Crystal & Space group & System & Functional & Shortest Na–O bond length, q = +1 [Å] \\
\hline
MgZnO2 & Pmc21 & interstitial Na, an ordered alloy & HSE06 & 2.16 \\